RPA on r²SCAN's orbitals gives an added K atom in a-Al3O3N (charge +1, mean over cells) (remark: not checked against measurements; a learned potential made the glass; a lower path may be missing; from 1 of 2 cells) a ΔEm relative to r2SCAN for migration 10 Å from the lowest site of -0.05 eV.
RPA on r²SCAN's orbitals predicts that an added Cu atom in a-Al2SiO5 (charge +1, mean over cells) (remark: not checked against measurements; a learned potential made the glass; from 1 of 2 cells) has a ΔEm relative to r2SCAN for migration 10 Å from the lowest site of 0.14 eV.
RPA on r²SCAN's orbitals gives an excess Cu atom dissolved in P-doped SiO2 glass with P:Si of 1:8 (charge +1, mean over cells) (remark: not checked against measurements; the glass is a bond-switching model; from 1 of 3 cells) a ΔEm relative to r2SCAN for migration 10 Å from the lowest site of -0.17 eV.
RPA on r²SCAN's orbitals predicts that an extra Li atom in amorphous InGaZnO4 (charge +1, mean over cells) (remark: not checked against measurements; a learned potential made the glass; from 1 of 3 cells) has a ΔEm relative to r2SCAN for migration 10 Å from the lowest site of 0.03 eV.
RPA on r²SCAN's orbitals gives an added Li atom in a-MgSiO3 (charge +1, mean over cells) (remark: not checked against measurements; a learned potential made the glass; from 1 of 2 cells) a ΔEm relative to r2SCAN for migration 10 Å from the lowest site of 0.04 eV.
RPA on r²SCAN's orbitals gives an extra Cu atom in amorphous SiBCN with 8% H (charge +1, mean over cells) (remark: not checked against measurements; the glass is a bond-switching model; the guest binds to a flaw of the glass in some cells; may be too low, as a lower state was found; from 1 of 3 cells) a ΔEm relative to r2SCAN for migration 10 Å from the lowest site of -0.43 eV.
RPA on r²SCAN's orbitals predicts that an added Al atom in a-Ga2O3 (charge +1, mean over cells) (remark: not checked against measurements; a learned potential made the glass; charge or spin leaves the guest in some cells; a lower path may be missing; from 1 of 2 cells) has a ΔEm relative to r2SCAN for migration 10 Å from the lowest site of 0.17 eV.
RPA on r²SCAN's orbitals gives an interstitial Li impurity in hydrogenated silicon nitride dielectric (amorphous SiN:H, [H] = 20 at.%) (charge +1, mean over cells) (remark: not checked against measurements; the glass is a bond-switching model; from 1 of 4 cells) a ΔEm relative to r2SCAN for migration 10 Å from the lowest site of 0.01 eV.
RPA on r²SCAN's orbitals gives a-SiO2 with one OH per six Si and one extra K atom (charge +1, mean over cells) (remark: not checked against measurements; the glass is a bond-switching model; from 1 of 3 cells) a ΔEm relative to r2SCAN for migration 10 Å from the lowest site of 0.01 eV.
RPA on r²SCAN's orbitals gives an extra K atom in amorphous La2O3 (charge +1, mean over cells) (remark: not checked against measurements; a learned potential made the glass; a lower path may be missing; a saddle is unconfirmed; from 1 of 3 cells) a ΔEm relative to r2SCAN for migration 10 Å from the lowest site of 0.27 eV.